Crystal  Space group  System  Functional  Remark  Result
Ti4HfPb5O15  Cm  neutral Pb-site vacancy (site 4 of 5), 25-atom supercell  r2SCAN  -  average outward displacement of the defect's nearest neighbors 0.067 Å; greatest distance moved by any host atom 0.210 Å
Ba2PbSnO6  C2/m  neutral O vacancy (5-fold site), 30-atom cell  PBE  -  average outward displacement of the defect's nearest neighbors -0.005 Å; greatest distance moved by any host atom 0.266 Å
Cd2TeSe  C222  neutral Cd vacancy, under -3.6% of biaxial strain in the (110) plane ({100} on the underlying cubic axes), 32-atom cell  PBEsol  -  average outward displacement of the defect's nearest neighbors -0.315 Å; greatest distance moved by any host atom 0.436 Å
zinc-blende SiGe  F-43m  neutral Si vacancy, 32-atom cell  PBE  -  average outward displacement of the defect's nearest neighbors -0.119 Å; greatest distance moved by any host atom 0.119 Å
SnPbSe2  P4/mmm  neutral Se vacancy (next to 2 Pb and 4 Sn), 32-atom cell  PBEsol  -  average outward displacement of the defect's nearest neighbors -0.090 Å; greatest distance moved by any host atom 0.210 Å
MoSi2-type CuHf2  I4/mmm  neutral Cu-site vacancy, 27-atom supercell  LDA  -  average outward displacement of the defect's nearest neighbors 0.010 Å; greatest distance moved by any host atom 0.105 Å
CSi5  P-6m2  neutral C-site vacancy, 36-atom supercell  r2SCAN  doubtful: a label or description may not fit the structure that was computed  average outward displacement of the defect's nearest neighbors -0.230 Å
InGa3N4  P3m1  neutral N vacancy (site 2 of 4), 32-atom cell  PBE  -  average outward displacement of the defect's nearest neighbors -0.031 Å; greatest distance moved by any host atom 0.124 Å